## Mg4HfZrPb2 (P4/mmm)
LAK results
remark: doubtful: it includes the strain energy of another functional's geometry
energy of mixing from Mg2HfPb and Mg2ZrPb in the P4/mmm structure: -0.394 meV/atom